Calculated properties

Task: estimate the a collision-limit estimate on PBE0-D3(BJ) result for the gas-phase reaction Ni(vtms)(CO)3 → Ni(vtms)(CO)2 + CO (vtms: vinyltrimethylsilane) (remark: not checked against measurements).
Answer: common logarithm of an upper bound on the high-pressure-limit rate constant in s⁻¹ at 200 °C 10.5, common logarithm of an upper bound on the high-pressure-limit rate constant in s⁻¹ at 300 °C 11.8 and common logarithm of an upper bound on the high-pressure-limit rate constant in s⁻¹ at 400 °C 12.7

Q: What does a collision-limit estimate on ωB97M(2)//PBE0-D3(BJ) give for the gas-phase reaction Ir(C5Me5)(chd) → Ir(C5Me5) + chd (chd: 1,3-cyclohexadiene) (remark: not checked against measurements)?
A: The common logarithm of an upper bound on the high-pressure-limit rate constant in s⁻¹ at 200 °C is -32.0, the common logarithm of an upper bound on the high-pressure-limit rate constant in s⁻¹ at 300 °C is -22.6 and the common logarithm of an upper bound on the high-pressure-limit rate constant in s⁻¹ at 400 °C is -16.0.

Q: What does a collision-limit estimate on ωB97M(2)//PBE0-D3(BJ) give for the gas-phase reaction [InMe2(NEt2)]2 → 2 InMe2(NEt2) (remark: not checked against measurements)?
A: The common logarithm of an upper bound on the high-pressure-limit rate constant in s⁻¹ at 200 °C is -2.4, the common logarithm of an upper bound on the high-pressure-limit rate constant in s⁻¹ at 300 °C is 1.5 and the common logarithm of an upper bound on the high-pressure-limit rate constant in s⁻¹ at 400 °C is 4.2.

Q: What does a collision-limit estimate on ωB97M-V//PBE0-D3(BJ) give for the gas-phase reaction Ru(CO)4(PH3) → Ru(CO)3(PH3) + CO (remark: not checked against measurements)?
A: The common logarithm of an upper bound on the high-pressure-limit rate constant in s⁻¹ at 200 °C is 3.6, the common logarithm of an upper bound on the high-pressure-limit rate constant in s⁻¹ at 300 °C is 6.1 and the common logarithm of an upper bound on the high-pressure-limit rate constant in s⁻¹ at 400 °C is 7.8.

Q: What does a collision-limit estimate on r2SCAN-D4//PBE0-D3(BJ) give for the gas-phase reaction Ge(NH2)(NMe2)3 → Ge(NH2)(NMe2)2 + NMe2 (remark: not checked against measurements)?
A: The common logarithm of an upper bound on the high-pressure-limit rate constant in s⁻¹ at 200 °C is -8.2, the common logarithm of an upper bound on the high-pressure-limit rate constant in s⁻¹ at 300 °C is -3.2 and the common logarithm of an upper bound on the high-pressure-limit rate constant in s⁻¹ at 400 °C is 0.3.

Task: estimate the a collision-limit estimate on r2SCAN-D4//PBE0-D3(BJ) result for the gas-phase reaction ZnEt → Zn + Et (remark: not checked against measurements).
Answer: common logarithm of an upper bound on the high-pressure-limit rate constant in s⁻¹ at 200 °C 10.4, common logarithm of an upper bound on the high-pressure-limit rate constant in s⁻¹ at 300 °C 11.3 and common logarithm of an upper bound on the high-pressure-limit rate constant in s⁻¹ at 400 °C 12.0

Task: estimate the a collision-limit estimate on ωB97M(2)//PBE0-D3(BJ) result for the gas-phase reaction Si(NMe2)3(OtBu) → Si(NMe2)3 + OtBu (remark: not checked against measurements).
Answer: common logarithm of an upper bound on the high-pressure-limit rate constant in s⁻¹ at 200 °C -35.4, common logarithm of an upper bound on the high-pressure-limit rate constant in s⁻¹ at 300 °C -25.6 and common logarithm of an upper bound on the high-pressure-limit rate constant in s⁻¹ at 400 °C -18.6

Q: What does a collision-limit estimate on PBE0-D3(BJ) give for the gas-phase reaction AsCl2Br → AsCl2 + Br (remark: not checked against measurements)?
A: The common logarithm of an upper bound on the high-pressure-limit rate constant in s⁻¹ at 200 °C is -11.4, the common logarithm of an upper bound on the high-pressure-limit rate constant in s⁻¹ at 300 °C is -6.6 and the common logarithm of an upper bound on the high-pressure-limit rate constant in s⁻¹ at 400 °C is -3.2.

Q: What does a collision-limit estimate on CCSD(T)//PBE0-D3(BJ) give for the gas-phase reaction [Ga(NH2)3]2 → 2 Ga(NH2)3 (remark: not checked against measurements)?
A: The common logarithm of an upper bound on the high-pressure-limit rate constant in s⁻¹ at 200 °C is 0.4, the common logarithm of an upper bound on the high-pressure-limit rate constant in s⁻¹ at 300 °C is 3.6 and the common logarithm of an upper bound on the high-pressure-limit rate constant in s⁻¹ at 400 °C is 5.9.

Task: estimate the a collision-limit estimate on ωB97M-V//PBE0-D3(BJ) result for the gas-phase reaction TiCl4(SMe2) → TiCl4 + Me2S (remark: not checked against measurements; at the collision or kT/h limit).
Answer: common logarithm of an upper bound on the high-pressure-limit rate constant in s⁻¹ at 300 °C 13.1

Task: estimate the a collision-limit estimate on PBE0-D3(BJ) result for the gas-phase reaction HfCl4(NHMe2) → HfCl4 + HNMe2 (remark: not checked against measurements).
Answer: common logarithm of an upper bound on the high-pressure-limit rate constant in s⁻¹ at 200 °C 6.8, common logarithm of an upper bound on the high-pressure-limit rate constant in s⁻¹ at 300 °C 8.8 and common logarithm of an upper bound on the high-pressure-limit rate constant in s⁻¹ at 400 °C 10.2

Q: What does a collision-limit estimate on CCSD(T)//PBE0-D3(BJ) give for the gas-phase reaction Zr(NMe2)3(OH) → Zr(NMe2)3 + OH (remark: not checked against measurements)?
A: The common logarithm of an upper bound on the high-pressure-limit rate constant in s⁻¹ at 200 °C is -41.9, the common logarithm of an upper bound on the high-pressure-limit rate constant in s⁻¹ at 300 °C is -31.7 and the common logarithm of an upper bound on the high-pressure-limit rate constant in s⁻¹ at 400 °C is -24.6.

Task: estimate the a collision-limit estimate on CCSD(T)//PBE0-D3(BJ) result for the gas-phase reaction TeHCl → TeCl + H (remark: not checked against measurements; spin-orbit coupling is treated only roughly).
Answer: common logarithm of an upper bound on the high-pressure-limit rate constant in s⁻¹ at 200 °C -12.8, common logarithm of an upper bound on the high-pressure-limit rate constant in s⁻¹ at 300 °C -7.8 and common logarithm of an upper bound on the high-pressure-limit rate constant in s⁻¹ at 400 °C -4.3

Task: estimate the a collision-limit estimate on CCSD(T)//PBE0-D3(BJ) result for the gas-phase reaction BCl(OH)2 → B(OH)2 + Cl (remark: not checked against measurements).
Answer: common logarithm of an upper bound on the high-pressure-limit rate constant in s⁻¹ at 200 °C -38.5, common logarithm of an upper bound on the high-pressure-limit rate constant in s⁻¹ at 300 °C -28.8 and common logarithm of an upper bound on the high-pressure-limit rate constant in s⁻¹ at 400 °C -22.0

Task: estimate the a collision-limit estimate on CCSD(T)//PBE0-D3(BJ) result for the gas-phase reaction Te(OH) → Te + OH (remark: not checked against measurements; spin-orbit coupling is treated only roughly).
Answer: common logarithm of an upper bound on the high-pressure-limit rate constant in s⁻¹ at 200 °C -11.4, common logarithm of an upper bound on the high-pressure-limit rate constant in s⁻¹ at 300 °C -6.7 and common logarithm of an upper bound on the high-pressure-limit rate constant in s⁻¹ at 400 °C -3.4

Q: What does a collision-limit estimate on PBE0-D3(BJ) give for the gas-phase reaction BiMe2(NMe2) → BiMe2 + NMe2 (remark: not checked against measurements)?
A: The common logarithm of an upper bound on the high-pressure-limit rate constant in s⁻¹ at 200 °C is 0.3, the common logarithm of an upper bound on the high-pressure-limit rate constant in s⁻¹ at 300 °C is 3.6 and the common logarithm of an upper bound on the high-pressure-limit rate constant in s⁻¹ at 400 °C is 5.8.

Q: What does a collision-limit estimate on ωB97M-V//PBE0-D3(BJ) give for the gas-phase reaction [AlMe2(OiPr)]2 → 2 AlMe2(OiPr) (remark: not checked against measurements)?
A: The common logarithm of an upper bound on the high-pressure-limit rate constant in s⁻¹ at 200 °C is -7.0, the common logarithm of an upper bound on the high-pressure-limit rate constant in s⁻¹ at 300 °C is -2.2 and the common logarithm of an upper bound on the high-pressure-limit rate constant in s⁻¹ at 400 °C is 1.1.

Q: What does a collision-limit estimate on CCSD(T)//PBE0-D3(BJ) give for the gas-phase reaction BF2(OH) → BF(OH) + F (remark: not checked against measurements)?
A: The common logarithm of an upper bound on the high-pressure-limit rate constant in s⁻¹ at 200 °C is -60.3, the common logarithm of an upper bound on the high-pressure-limit rate constant in s⁻¹ at 300 °C is -46.8 and the common logarithm of an upper bound on the high-pressure-limit rate constant in s⁻¹ at 400 °C is -37.2.

Task: estimate the a collision-limit estimate on r2SCAN-D4//PBE0-D3(BJ) result for the gas-phase reaction OsO3 → OsO2 + O (remark: not checked against measurements).
Answer: common logarithm of an upper bound on the high-pressure-limit rate constant in s⁻¹ at 200 °C -49.6, common logarithm of an upper bound on the high-pressure-limit rate constant in s⁻¹ at 300 °C -37.8 and common logarithm of an upper bound on the high-pressure-limit rate constant in s⁻¹ at 400 °C -29.5

Q: What does a collision-limit estimate on ωB97M-V//PBE0-D3(BJ) give for the gas-phase reaction YH3 → YH2 + H (remark: not checked against measurements)?
A: The common logarithm of an upper bound on the high-pressure-limit rate constant in s⁻¹ at 200 °C is -17.6, the common logarithm of an upper bound on the high-pressure-limit rate constant in s⁻¹ at 300 °C is -11.7 and the common logarithm of an upper bound on the high-pressure-limit rate constant in s⁻¹ at 400 °C is -7.6.

Task: estimate the a collision-limit estimate on ωB97M(2)//PBE0-D3(BJ) result for the gas-phase reaction Hf(iBu)Cl3 → HfCl3 + iBu (remark: not checked against measurements).
Answer: common logarithm of an upper bound on the high-pressure-limit rate constant in s⁻¹ at 200 °C -15.0, common logarithm of an upper bound on the high-pressure-limit rate constant in s⁻¹ at 300 °C -8.9 and common logarithm of an upper bound on the high-pressure-limit rate constant in s⁻¹ at 400 °C -4.6

Q: What does a collision-limit estimate on r2SCAN-D4//PBE0-D3(BJ) give for the gas-phase reaction OsO → Os + O (remark: not checked against measurements; spin-orbit coupling is treated only roughly; a ground state's spin is unsure)?
A: The common logarithm of an upper bound on the high-pressure-limit rate constant in s⁻¹ at 200 °C is -44.5, the common logarithm of an upper bound on the high-pressure-limit rate constant in s⁻¹ at 300 °C is -34.0 and the common logarithm of an upper bound on the high-pressure-limit rate constant in s⁻¹ at 400 °C is -26.6.

Task: estimate the a collision-limit estimate on r2SCAN-D4//PBE0-D3(BJ) result for the gas-phase reaction [Zn(SMe)2]2 → 2 Zn(SMe)2 (remark: not checked against measurements).
Answer: common logarithm of an upper bound on the high-pressure-limit rate constant in s⁻¹ at 200 °C 4.1, common logarithm of an upper bound on the high-pressure-limit rate constant in s⁻¹ at 300 °C 6.8 and common logarithm of an upper bound on the high-pressure-limit rate constant in s⁻¹ at 400 °C 8.6

Q: What does a collision-limit estimate on r2SCAN-D4//PBE0-D3(BJ) give for the gas-phase reaction W(CO)5(OH2) → W(CO)4(OH2) + CO (remark: not checked against measurements)?
A: The common logarithm of an upper bound on the high-pressure-limit rate constant in s⁻¹ at 200 °C is -2.0, the common logarithm of an upper bound on the high-pressure-limit rate constant in s⁻¹ at 300 °C is 1.5 and the common logarithm of an upper bound on the high-pressure-limit rate constant in s⁻¹ at 400 °C is 3.9.